{"formula": "lead titanate", "sg": "Amm2, no. 38", "xc": "DFT (PBEsol)", "reciprocal of the direction-averaged inverse hole effective mass [m0]": 0.450}